First-principles data

compound & space group & case & theory & remark & formation enthalpy [eV per atom] \\
\hline
tetragonal Sr₃MgSe₄ & P4/mmm, no. 123 & - & PET-MAD-S 1.6 (machine-learned potential) & - & -2.09 \\
tetragonal Zr₄MnFe₃ & P4/mmm, no. 123 & - & DFT (PBEsol) & - & -0.20 \\
WB4 & Immm & - & PET-OMat-S (machine-learned potential) & - & -0.08 \\
tetragonal FeRuAl₂ & P4/mmm, no. 123 & - & SevenNet-l3i5 (machine-learned potential) & - & -0.51 \\
triclinic BaSrSb₄ & P1̄, no. 2 & (2,2) superlattice & r2SCAN meta-GGA & - & -0.84 \\
cubic Y₂PdAg & Fm3̄m, no. 225 & - & TM & doubtful: it includes the strain energy of another functional's geometry & -0.51 \\
hexagonal Cu₂SnBi & P6̄m2, no. 187 & - & DFT (PBEsol) & - & 0.01 \\
monoclinic IrGa₂ & C2/m, no. 12 & - & DFT (PBEsol) & - & -0.43 \\
tetragonal TaOF₂ & P4/mmm, no. 123 & - & RPA@r²SCAN & - & -2.78 \\
orthorhombic Ta₂Nb₂Mn₃Fe & Pmm2, no. 25 & (4,4) superlattice & r2SCAN meta-GGA & doubtful: it includes the strain energy of another functional's geometry & -0.02 \\
ZrNbVMn & Pmma & 2 + 2 superlattice & BEEF-vdW & - & 0.03 \\
monoclinic Fe₃CoPdPt & P2/m, no. 10 & (2,2) superlattice & vdW-DF2 & doubtful: it includes the strain energy of another functional's geometry & 0.05 \\
orthorhombic Ba₄SeSTe₂ & Pmm2, no. 25 & - & DFT (PBEsol) & - & -1.91 \\
LuOBr & - & 2D slab & r²SCAN+D4 & - & -3.26 \\
MgSnSi2O6 & - & sheet & rev-vdW-DF2 & - & -2.47 \\
tetragonal AlInSe₂ & P4/mmm, no. 123 & (1,1) superlattice & DFT (PBEsol) & - & -0.40 \\
tetragonal PdPtSi & P4/nmm, no. 129 & (1,1) superlattice & RPA@r²SCAN & - & -0.62 \\
tetragonal Ca₂MoWO₈ & I4̄, no. 82 & (1,1) superlattice & DFT (PBEsol) & - & -2.64 \\
orthorhombic CaMgPb₂P₄ & P222₁, no. 17 & (2,2) superlattice & PET-OMAD-S+D3(BJ) (machine-learned potential) & - & -0.04 \\
tetragonal Zr₈NiPtAlGa & P4, no. 75 & (2,2) superlattice & r2SCAN meta-GGA & - & -0.50 \\
tetragonal ReB & I4₁/amd, no. 141 & - & DFT (PBEsol) & - & -0.12 \\
monoclinic YScTa₂Ir₄Sb₄ & Pm, no. 6 & (1,1) superlattice & vdW-DF-C09 & doubtful: it includes the strain energy of another functional's geometry & -0.65 \\
hexagonal Ti₂Sn & P6₃/mmc, no. 194 & - & DFT (PBEsol) & - & -0.41 \\
Ir2GaGe & Pmc21 & 1 + 1 superlattice & PET-OMat-S (machine-learned potential) & - & -0.29 \\